First-principles data

Compound & Symmetry & Method & Remark & Result & experimental value \\
\hline
Mn2Fe5Pt & Imm2 & MACE-MPA-0 (machine-learned potential) & not the ground state & G_Hill 61.07 GPa; aggregate Young's modulus Y (VRH) 157.8 GPa; polycrystalline Poisson's ratio ν (Hill average) 0.292; longitudinal sound velocity vl (polycrystalline) 4.512 km s⁻¹; shear sound speed (polycrystalline) 2.447 km s⁻¹; elastic Debye temperature θD 356.2 K & - \\
orthorhombic ZnSnAs₂ (zinc tin arsenide) & Amm2, orthorhombic & r2SCAN & - & formation energy -0.22 eV atom⁻¹ & ZnSnAs2 (I-42d): formation enthalpy = -58.6 kJ/mol \\